Calculated properties

According to r2SCAN, the 197Au Mössbauer spectrum of Mg6Rh2Au [P-3m1] has an Au Mössbauer ΔEQ of 0.23 mm/s, an EFG tensor eigenvalue Vzz for Au of 2.18 ×10²¹ V/m² and a quadrupole asymmetry parameter for gold of 0.00.